compound, case, method, remark, solution energy of Nb taking up monoclinic NbON and giving off monoclinic ZrO2 [eV per Nb]
polar o-phase (Pca21) ZrO2 (001) film with 6 layers of metal ions and vacuum on both sides, "polar c axis, 1 × 2 in-plane cell, 2 OH⁻/H⁺ pairs (OH⁻ added to the positive face, H⁺ to the negative face), Nb_Zr and N_O co-doping at 1 and 1 per 53 Å² cell, dopants at the positive face in its outermost cation layer", r2SCAN+rVV10, not checked against measurements; includes a lasting rearrangement of the host, -0.603